Calculated properties

## atomic O adsorbed on amorphous Al2O3 with 7.2 F per nm², coverage 0.90 per nm²
ωB97M-V//r2SCAN+rVV10 results
remark: not checked against measurements; one small patch, and a learned potential made the glass; the surface is metastable, as it has a lower form; a bond of the surface opens
E_ads (negative for stable adsorption): -2.08 eV
binding energy relative to ½ O₂ (negative = more stable than ½ O₂): 0.60 eV

## H₂S on Si(100)-(2×1) bearing an OH–H pair on every dimer in the same-side (non-alternating) arrangement along the row, non-dissociative adsorption, θ = 0.85 nm⁻²
ωB97M-V//r2SCAN+rVV10 results
remark: not checked against measurements
E_ads (negative for stable adsorption): -0.37 eV

## ZrCp2Cl2 adsorbed on α-cristobalite SiO2(101) with 4.9 single silanols per nm², coverage 0.61 per nm², intact
HSE06-D3//r2SCAN+rVV10 results
remark: the same calculation in r2SCAN+rVV10 missed its lab check
E_ads (negative for stable adsorption): -1.01 eV